First-principles data

formula, case, functional, remark, "infrared intensity (per cell, field normal to the surface) [km/mol]"
clean Mo(110), "band of the C-N stretch of NH bonded to C and two Mo (mixed with the bend of CH bonded to two C and two Mo; one mode per cell) at the reacting site after the step aniline → NHPh* + H* (aniline dissociates at a bond to H), simulation cell of 1.1 nm²", GGA-PBEsol, not checked against measurements; the product may have lower forms, 0.2
a-SiO2 (4.1 OH/nm²), "band of the rock of CH2 bonded to C and N (mixed with the rock of CH3 bonded to C; one mode per cell) at the reacting site after the step (O)2Hf(NEtMe)2* + H2O → (O)2Hf(NEtMe)(OH)* + HNEtMe (earlier: Hf(NEtMe)4 binds at O-H and loses NEtMe as HNEtMe, then the grafted group loses NEtMe as HNEtMe to another O-H), simulation cell of 1.5 nm²", rev-vdW-DF2, "not checked against measurements; one small patch, and a learned potential made the glass; the product may have lower forms", 0.0
bare Rh(111), "band of the antisymmetric deformation of CH3 bonded to N (the lower in wavenumber of 2 such; 2 modes per cell) at the reacting site after the step SiMe3(NMe2) → SiMe3* + NMe2*, 1.0 nm² cell", rev-vdW-DF2, not checked against measurements; the product may have lower forms, 0.4
a-HfO2 (6.7 OH/nm²), "band of the O-H stretch of hydrogen-bonded OH bonded to two Hf (one mode per cell) at the reacting site after the step O-H* + SiMe3(NMe2) → O-SiMe3* + HNMe2, simulation cell of 1.2 nm²", rev-vdW-DF2, "not checked against measurements; one small patch, and a learned potential made the glass; the product may have lower forms", 9.9
clean Ta(110), "band of the bend of CH bonded to two C and two Ta (mixed with the C-C stretch of CH bonded to two C and Ta; the highest in wavenumber of 9 such; one mode per cell) at the reacting site after the step RuCp2 → Ru(C5H5)* + C5H5*, simulation cell of 1.2 nm²", GGA-PBEsol, not checked against measurements; the product may have lower forms, 0.0
"Ru(0001), with a quarter layer of O in hcp hollows (2×2)", "band of the antisymmetric N-C stretch of CH3 bonded to N (mixed with the rock of CH3 bonded to N; the higher in wavenumber of 2 such; 2 modes per cell) at the reacting site after the step Hf(NMe2)4 → Hf(NMe2)3* + NMe2*, simulation cell of 1.0 nm²", r²SCAN+rVV10, not checked against measurements; the product may have lower forms, 5.8
otherwise H-terminated Si(110), "band of the bend of SiH bonded to three Si (8 modes per cell) beside the reacting site before the step SiCl4(g) → SiCl3* + Cl* (at two bonded surface atoms (bare Si and bare Si)), simulation cell of 1.3 nm²", r²SCAN+rVV10, not checked against measurements, 4.8
hydroxylated (0001) surface of α-Al2O3 at a bridging OH coverage of 15.3 nm⁻², "band of the rock of CH3 bonded to Si (mixed with the bend of OH bonded to two Al; the highest in wavenumber of 3 such; 3 modes per cell) at the reacting site before the step O-SiMe3* + AlMe3 → O-AlMe2* + SiMe4 (earlier: SiMe3(NMe2) binds at O-H and loses NMe2 as HNMe2), simulation cell of 1.4 nm²", r²SCAN+rVV10, not checked against measurements, 15
"TiN(111) terminated by a full O layer in the next N positions, with H bound to one O in three", "band of the O-H stretch of hydrogen-bonded OH bonded to three Ti (the higher in wavenumber of 2 such; one mode per cell) at the reacting site after the step O-H* + MoO2Cl2 → O-MoO2Cl* + HCl, simulation cell of 0.9 nm²", rev-vdW-DF2, not checked against measurements; an idealized termination; the product may have lower forms, 9.8
a-InGaZnO4 (6.9 OH/nm²), "band of the Si-O stretch of O bonded to Ga and Si (mixed with the Ga-O stretch of O bonded to Ga and Si; 2 modes per cell) at the reacting site after the step O-H* + O-SiMe2(NMe2)* → (O)2SiMe2* + HNMe2 (earlier: SiMe2(NMe2)2 binds at O-H and loses NMe2 as HNMe2), simulation cell of 1.2 nm²", GGA-PBEsol, "not checked against measurements; one small patch, and a learned potential made the glass; the product may have lower forms", 140
(2×1)-reconstructed Ge(100) surface with each dimer capped by one OH and one H and all OH on the same side of the row, "band of the bend of GeH bonded to three Ge (the higher in wavenumber of 2 such; one mode per cell) at the reacting site after the step O-H* + Hf(NMe2)4 → O-Hf(NMe2)3* + HNMe2, simulation cell of 1.3 nm²", r²SCAN+rVV10, not checked against measurements; the product may have lower forms, 0.8
bare m-ZrO2(-111), "band of the rock of CH3 bonded to N (mixed with the antisymmetric N-C stretch of CH3 bonded to N; the 3rd highest in wavenumber of 3 such; one mode per cell) at the reacting site after the step SiMe3(NMe2) → SiMe3* + NMe2*, simulation cell of 1.3 nm²", rev-vdW-DF2, not checked against measurements; the product may have lower forms, 0.8
β-Si3N4(0001) with 6.0 NH2 and 6.0 NH per nm², "band of the free N-H stretch of hydrogen-bonded NH2 bonded to Si (one mode per cell) at the reacting site before the step N-HfCl(NH2)2* + NH3 → N-Hf(NH2)3* + HCl (earlier: HfCl4 binds at N-H and loses Cl as HCl, then NH3 replaces the grafted group's Cl with NH2, releasing HCl (twice)), 1.5 nm² cell", GGA-PBEsol, not checked against measurements, 1.7
clean Cu(111), "band of the symmetric Cu-O stretch of O bonded to three Cu and Ru (2 modes per cell) at the reacting site after the step RuO4 → RuO3* + O*, simulation cell of 0.9 nm²", rev-vdW-DF2, not checked against measurements; the product may have lower forms, 2.1
clean Ir(111), "band of the antisymmetric N-C stretch of CH3 bonded to N (mixed with the rock of CH3 bonded to N; the lower in wavenumber of 2 such; one mode per cell) at the reacting site before the step SiMe3* → SiMe2* + Me* (earlier: SiMe3(NMe2) dissociates at its bond to NMe2), simulation cell of 1.0 nm²", GGA-PBEsol, not checked against measurements, 0.0
AlN(10-10) passivated with one OH group on every outermost Al and one H atom on every outermost N, "band of the bend of OH bonded to Al and Hf (the higher in wavenumber of 2 such; one mode per cell) at the reacting site after the step O-H* + Hf(NMe2)4 → O-Hf(NMe2)3* + HNMe2, simulation cell of 0.9 nm²", rev-vdW-DF2, not checked against measurements; the product may have lower forms, 32
"Si0.5Ge0.5(100) bearing OH at the Si end and H at the Ge end of each dimer, zigzagging along the dimer row", "band of the Ge-H stretch of GeH bonded to three Si (one mode per cell) at the reacting site before the step O-H* + SiMe3(NMe2) → O-SiMe3* + HNMe2, simulation cell of 1.2 nm²", rev-vdW-DF2, not checked against measurements; one random arrangement of the alloy, 36